Calculations on V$_2$Fe$_3$Al (space group P4/mmm, no. 123) with PBEsol+DMFT yield a largest long-lived d-shell local moment in the paramagnetic state of 0.697 Bohr magnetons, a largest unscreened (instantaneous) d-shell local moment of 1.829 Bohr magnetons and a mass enhancement m*/m of 1.676.
With TM, we obtain for Pt$_4$Ag$_5$(100) (space group I4/mmm, no. 139) (thickness t = 8.5 Å) (remark: doubtful: it includes the strain energy of another functional's geometry) a surface energy per unit area of 1.79 J/m2.
With PBEsol+D3, we obtain for CdBe2SeS2 (space group Cc) (remark: doubtful: it includes the strain energy of another functional's geometry) a ΔE$_{mix}$ vs. Cc CdBe$_2$S$_3$ and Cc CdBe$_2$Se$_3$ of 12.40 meV/atom.
With r²SCAN+rVV10, we obtain for Cu incorporated on the Ni sublattice in Ni$_2$SiO$_4$ (nickel(II) orthosilicate) (space group Fd$\bar{3}$m, no. 227) (1 in every 8 substituted) (remark: doubtful: it includes the strain energy of another functional's geometry) a ΔE$_{sub}$ of 1.47 eV.